r2SCAN molecular dynamics run on rearranged a-Si3N4 slab with NH2 and NH species, one impact of a neutral 5 eV H atom, θ = 0°, aim point 0.1 Å from the topmost Si atom, impact parameters 0.60 Å to H at 0.7 Å above the top and 0.66 Å to N at the top, T = 0 K, depth positive below the host's topmost atom and negative above (remark: one trajectory, not a mean; a learned potential made the glass) finished: kinetic energy of the slab (at 12 fs) = 1.09 eV, kinetic energy of the slab (at 15.6 fs) = 1.76 eV, kinetic energy of the slab (at 67.9 fs) = 0.65 eV, kinetic energy of the slab (at 123.2 fs) = 1.79 eV, kinetic energy of the slab (at 165.7 fs) = 0.92 eV, kinetic energy of the slab (at 230 fs) = 1.16 eV
r2SCAN molecular dynamics run on H/Si(111) with one H atop every surface Si atom, one impact of a neutral 25 eV Ar atom, perpendicular incidence, target point 0.1 Å from the highest Si, line 0.10 Å from H lying 1.5 Å above the top and 0.10 Å from Si lying at the top, substrate at 0 K, depth zero at the host's highest atom and negative above it (remark: one trajectory, not a mean) finished: kinetic energy of the slab (at 349 fs) = 1.65 eV